Simulation summary

Compound & Symmetry & Theory & Result & lab value \\
\hline
8H-SiC & P6$_{3}$mc & a calculation of effective masses (r2SCAN on HSE06's structure, without spin-orbit coupling) & electron DOS mass 0.88 m0; density of states effective mass of holes m$_{dh}$ 2.48 m0; average hole effective mass 1.21 m0; minimum interband spacing to the next-higher band over near-edge electron states 0.04 eV; effective electron mass m$_{n}$* in the direction of lowest mass 0.33 m0; effective electron mass m$_{n}$* in the direction of largest mass 0.62 m0 & SiC (phase not stated): electron mass = 0.6 m_e (mean value); SiC (α, P63mc): hole mass = 1 m_e (weighted average) \\
triclinic Zr$_{3}$Y$_{4}$O$_{12}$ & P$\bar{1}$ & a calculation of effective masses (r2SCAN on HSE06's structure, without spin-orbit coupling) & electron DOS mass 2.03 m0; density of states effective mass of holes m$_{dh}$ 5.89 m0; average hole effective mass 3.46 m0; minimum interband spacing to the next-higher band over near-edge electron states 0.40 eV; effective electron mass m$_{n}$* in the direction of lowest mass 1.22 m0; effective electron mass m$_{n}$* in the direction of largest mass 5.85 m0 & - \\
orthorhombic Pb$_{3}$BaTe$_{4}$ & Cmmm & r2SCAN+rVV10, without spin-orbit coupling, at 300 K & electron DOS mass 0.31 m0; density of states effective mass of holes m$_{dh}$ 1.31 m0 & - \\
cubic Al$_{3}$InP$_{4}$ & P$\bar{4}$3m & a calculation of effective masses (r2SCAN on HSE06's structure, without spin-orbit coupling) & electron DOS mass 1.16 m0; density of states effective mass of holes m$_{dh}$ 2.80 m0; average hole effective mass 0.64 m0; minimum interband spacing to the next-higher band over near-edge electron states 0.00 eV; effective electron mass m$_{n}$* in the direction of lowest mass 0.46 m0; effective electron mass m$_{n}$* in the direction of largest mass 0.46 m0 & - \\
trigonal Li$_{2}$TeCl$_{6}$ & P$\bar{3}$1m & r2SCAN+rVV10 & electron DOS mass 1.48 m0; density of states effective mass of holes m$_{dh}$ 1.86 m0; minimum interband spacing to the next-higher band over near-edge electron states 0.17 eV; effective electron mass m$_{n}$* in the direction of lowest mass 1.38 m0; effective electron mass m$_{n}$* in the direction of largest mass 2.53 m0; abs(E$_{c}$↑ − E$_{c}$↓) 0.00 eV & - \\
monoclinic Ba$_{4}$SiBr$_{4}$ & C2/m & a calculation of effective masses (r2SCAN on HSE06's structure, without spin-orbit coupling) & electron DOS mass 0.86 m0; density of states effective mass of holes m$_{dh}$ 4.06 m0; average hole effective mass 1.78 m0; minimum interband spacing to the next-higher band over near-edge electron states 0.59 eV; effective electron mass m$_{n}$* in the direction of lowest mass 0.37 m0; effective electron mass m$_{n}$* in the direction of largest mass 3.85 m0 & - \\
rhombohedral Sc$_{2}$C$_{3}$N$_{6}$ & R$\bar{3}$c & r²SCAN & electron DOS mass 8.66 m0; density of states effective mass of holes m$_{dh}$ 13.73 m0; minimum interband spacing to the next-higher band over near-edge electron states 0.00 eV; effective electron mass m$_{n}$* in the direction of lowest mass 0.99 m0; effective electron mass m$_{n}$* in the direction of largest mass 4.94 m0; abs(E$_{c}$↑ − E$_{c}$↓) 0.00 eV & - \\
yavapaiite-type SrGeP$_{2}$O$_{8}$ & C2/m & a calculation of effective masses (r2SCAN on HSE06's structure, without spin-orbit coupling) & electron DOS mass 0.65 m0; density of states effective mass of holes m$_{dh}$ 3.56 m0; average hole effective mass 2.04 m0; minimum interband spacing to the next-higher band over near-edge electron states 1.79 eV; effective electron mass m$_{n}$* in the direction of lowest mass 0.47 m0; effective electron mass m$_{n}$* in the direction of largest mass 0.88 m0 & - \\